First-principles data

crystal	symmetry	case	method	remark	result
Tl-substituted 3C-SiC (F-43m, 1.56% of the C sublattice, dopant concentration 7.6×10²⁰ cm⁻³)	-	regular array of uncharged dopant atoms, r2SCAN-optimized cell of the undoped host, site point group -43m	r2SCAN	not checked against measurements	avg. NN bond length at the Tl atom 2.297 angstrom; Tl displacement from the substitutional site 0.00 angstrom; M_tot per dopant 1.07 μB; average nearest-neighbor distance of the replaced atom in the undoped crystal 1.887 angstrom
intermediate of the gas-phase reaction Hf(CH3O)3Cp + Si(OH)3(Si(OH)3) → Hf(Si(OH)3)(CH3O)2Cp + Si(OH)3(OCH3)	-	singlet, whose only reacting bonds are the old Hf-O and the new Si-O; second reactant: a molecular model of an oxygen vacancy, which is an Si-Si bond; surface modeled: silica	r²SCAN-D4//ωB97X-D3(BJ)	not checked against measurements	relative enthalpy ΔH at 298 K (isolated reactants taken as zero) -33.7 kJ mol⁻¹
amorphous ternary oxide containing indium and gallium in a mole ratio of 2 to 1	-	In atom (bonded to 6 O; 3.53 Å from the defect) at an O vacancy with one H 2.6 Å away (charge -1; as H on metal; the missing O was bonded to 2 In and 1 Ga; the metals nearest to the vacant site are In at 1.4 Å, In at 1.9 Å, Ga at 2.2 Å, In at 3.4 Å and In at 3.4 Å)	HSE06 on r²SCAN geometries	such values missed their lab check, which had only other elements; a learned potential made the glass; metals trap two of the electrons, and in HSE06 such forms are almost never as stable as charge +1	quadrupole coupling constant C_Q of ¹¹⁵In -94 MHz
SiCl4/C54-TiSi2(111) (Si termination, F precoverage 13.2 nm⁻²)	-	supercell area of 1.36 nm²	rev-vdW-DF2	the surface itself rearranges; the layer rearranges into a lower form than its reference; the layer has a lower arrangement that the search missed; the search may have missed a lower arrangement of the layer; may include a further rebuilding of the surface; the layer is metastable	net adsorbate charge (Bader partitioning of the electron density) 0.03 e; ΔΦ (after minus before adsorption) -0.04 eV; highest harmonic vibrational frequency of the adsorbate 595 cm^-1
N vacancy with 2 H atoms added near the interface between Si3N4 and Si(001)	-	2.1 Å into the a-Si3N4 from interface 1	HISS	one site in one model; one charge is only metastable; includes a wider rearrangement of the stack; the defect moves or rebonds away from this site; the same calculation in HSE06 missed its lab check	E_t − E_v (0/-1), Si -0.46 eV
amorphous Ga-Zn oxide (Ga:Zn = 1:5)	-	Zn atom (with a share of the trapped electrons; neighbours O at 1.98, 2.07 and 2.09 Å; nearest metal Zn at 2.54 Å; 1.74 Å from the defect) at an O vacancy (charge 0; the missing O was bonded to 4 Zn; nearest metals Zn at 1.3 Å, Zn at 1.7 Å, Zn at 1.8 Å, Zn at 2.9 Å and Zn at 3.5 Å)	LAK ΔSCF on r²SCAN geometries	not checked against measurements; a learned potential made the glass	Zn 2p chemical shift in binding energy, referenced to the average of all Zn sites in the defect-free film -0.17 eV
lone Au adatom on 3% biaxially compressed Ag(111)	-	-	r²SCAN+rVV10	not checked against measurements	lowest hopping diffusion barrier 0.054 eV
Ta grain-boundary diffusion in bcc Mo, Σ9 (114)/[1-10] symmetric tilt boundary	-	-	r2SCAN	this method missed its lab check; may depend on the cell's width	Q along [1-10] (formation + migration) 3.42 eV; change in diffusion activation energy from bulk to boundary (direction of lowest activation energy) -1.07 eV; Q_gb,min − Q_bulk + E_seg -1.47 eV
3C-SiC	F-43m	Al on Si's site next to a vacancy of C, 3C polytype, charge 0, spin 1/2, about Cs symmetry, nucleus: Al with 3 C at 1.96 to 1.97 Å, part of the defect, 3.1 Å from the atom with the most spin	HSE06	the isotropic part lacks core polarization	²⁷Al isotropic hyperfine coupling constant -13.9 MHz; ²⁷Al anisotropic hyperfine constant b (A∥ = a + 2b) 1.29 MHz
c-boron nitride	-	point defect Co(B), charge +1, spin 1/2, about Cs symmetry, nucleus: Co with 4 N at 1.74 to 1.75 Å, part of the defect and with the most spin	r²SCAN on HSE06 geometries	transition-metal guests' couplings missed their lab check; the orbital term is left out, and may be large; in a test radical the isotropic part was over 25% off the all-electron value	isotropic hyperfine coupling constant of ⁵⁹Co -70.0 MHz; axial part (A_∥ − A_iso)/2 of the ⁵⁹Co hyperfine coupling -117 MHz
Ge(100) (2×1) surface with two H per dimer, one on each dimer atom	-	reaction Ge-H* + TiCl4 → Ge-Cl* + TiHCl3 (ligand's swap with surface hydrogen), 1.28 nm² supercell	transition-state theory on HSE06-D3(BJ)//r²SCAN+rVV10	not checked against measurements; the products lie above the transition state	decadic logarithm of the rate per available site in 1/s, from the gas phase over the barrier, at 1 Torr and 100 °C -5.3; decadic logarithm of the rate per available site in 1/s, from the gas phase over the barrier, at 1 Torr and 200 °C -3.9; decadic logarithm of the rate per available site in 1/s, from the gas phase over the barrier, at 1 Torr and 300 °C -3.0; decadic logarithm of the rate per available site in 1/s, from the gas phase over the barrier, at 1 Torr and 400 °C -2.3; log₁₀ of the first-order rate constant for reaction from the adsorbed state, in s⁻¹, at 100 °C -2.0; log₁₀ of the first-order rate constant for reaction from the adsorbed state, in s⁻¹, at 200 °C 1.0
N2H4* decomposition to NH2NH* and H* on the (211) face of rhodium carrying 1.7 acetylacetonate groups per square nanometer	-	1.78 nm² cell, acac: acetylacetonate	r²SCAN+rVV10//rev-vdW-DF2	the same calculation in rev-vdW-DF2 missed its lab check on clean surfaces' barriers; any barrier to entering the layer is left out; the slab's lower magnetic state isn't used	apparent activation barrier, referenced to the gas-phase reactant -1.15 eV